First-principles data

Crystal & Case & Theory & Remark & Average O adsorption energy referenced to gaseous H₂O less H₂, negative if exothermic [eV] \\
\hline
layer of atomic O on the Si-terminated MnP-type RhSi(011) surface & b < a < c setting, 5.1 O/nm² & BEEF-vdW on rescaled rev-vdW-DF2 geometries & the same calculation in rev-vdW-DF2 missed its lab check on pure metals; metastable, as a structure with a displaced host atom lies lower & -0.09 \\
layer of O atoms adsorbed on the (100) surface of NiAl terminated by Al & θ_O = 4.5 atoms/nm² & rev-vdW-DF2 & this method missed its lab check on pure metals; the clean slab may be magnetic; the layer reconstructs the surface, and other reconstructions may be lower & -1.81 \\